crystal, symmetry, method, result
V3MoRu, C2/m, r2SCAN meta-GGA, spectral reflectance R(λ) at 450 nm 61 %; spectral reflectance R(λ) at 550 nm 60 %; spectral reflectance R(λ) at 633 nm 61 %; spectral reflectance R(λ) at 650 nm 61 %
CaYAgTe2Se, Cmcm, r²SCAN+rVV10 shifted to the HSE06 gap, computed absorption onset energy minus bandgap 0.51 eV; photon energy at which the direct absorption coefficient reaches 10 μm⁻¹ 2.77 eV; α_dir(589 nm) 2.6 per μm; photovoltaic efficiency limit of a 0.5 μm film from direct optical transitions 16.5 %
Ag3AuSe2, R32, r2SCAN meta-GGA, energy spacing of the two uppermost valence bands 0.90 eV
Sr2RhAg, P4/mmm, r2SCAN meta-GGA, width of the photon-energy range with hyperbolic dispersion 0.00 eV; interband ε2 averaged over 800–2500 nm 32
Cs2LiMo3F12, R-3m, r²SCAN+U, μ_0M_s 0.34 T
Nb2RhAl3, P6_3/mmc, r2SCAN meta-GGA, elastic constant C11 304 GPa; elastic constant C12 89.5 GPa; elastic constant C13 125 GPa; elastic constant C33 295 GPa; elastic constant C44 107 GPa
TiTa2Nb5, I4/mmm, r2SCAN meta-GGA, spectral reflectance R(λ) at 450 nm 51 %; spectral reflectance R(λ) at 550 nm 47 %; spectral reflectance R(λ) at 633 nm 53 %; spectral reflectance R(λ) at 650 nm 56 %
AgInSeS, Cc, r²SCAN+rVV10, "4d-projected electron count per Ag site in the occupied bands 9.8; silver 4d band centre (filled states only, valence band top at zero) -3.12 eV; 5s-projected electron count per In site in the occupied bands 1.0; indium 5s band centre (filled states only, valence band top at zero) -6.55 eV; 5p-projected electron count per In site in the occupied bands 1.5; 4p-projected electron count per Se site in the occupied bands 4.7"
Au5AlSn, C2/c, r2SCAN meta-GGA, ⟨V_Bader⟩(Au) 22.3 Å3; ⟨V_Bader⟩(Al) 7.0 Å3; ⟨V_Bader⟩(Sn) 19.1 Å3
ScMnPd6, P4/mmm, r2SCAN meta-GGA, elastic shear modulus 53.9 GPa; Young's modulus of elasticity 145 GPa; lateral contraction ratio ν 0.35; crystallographic density Dx 10 g/cm3; B 159 GPa; Ranganathan–Ostoja-Starzewski anisotropy index 1.8
MnRh2Ga3, P4/mmm, r2SCAN meta-GGA, maximum spin moment within an atomic sphere 3.23 μB
C3H2KN5O5, P2_1/c, r²SCAN+rVV10, m*h (11° off [101]) 8.9 m_e; b-axis hole effective mass 34 m_e; m*h (7° off [10−1]) 36 m_e